* ordered Si0.5Ge0.5 [P3m1]: DFT-LDA Hill shear modulus 53.19 GPa, E_Hill 132.2 GPa, elastic stiffness coefficient c11 163.5 GPa, elastic stiffness coefficient c12 57.01 GPa, elastic stiffness coefficient c13 33.83 GPa
* ZrMoN2 (zirconium molybdenum nitride) [P-3m1], under uniaxial strain of -2% in the [1-100] direction: MACE-MPA-0 (machine-learned potential) E_strain 3.837 meV/atom, stress along the uniaxial loading direction (positive for tension) -5.533 GPa